{"formula": "Co2Cu5Ni5", "sg": "C2/m", "case": "+1.5% biaxial strain in the (001) plane", "xc": "PET-OMat-S (machine-learned potential)", "volume [Å3/atom]": 11.3}
{"formula": "L11 PtCu", "sg": "R-3m", "case": "-1% uniaxial strain along [11-20]", "xc": "MACE-MPA-0 (machine-learned potential)", "volume [Å3/atom]": 13.9}
{"formula": "rhombohedral MgSc2SiO6", "sg": "R-3, #148", "xc": "OFR2", "volume [Å3/atom]": 9.8}
{"formula": "trigonal Sn6GeSi5", "sg": "P3m1, #156", "case": "-1.5% biaxial strain in the (11-20) plane", "xc": "PET-MAD-S 1.6+D3(BJ) (machine-learned potential)", "volume [Å3/atom]": 26.8}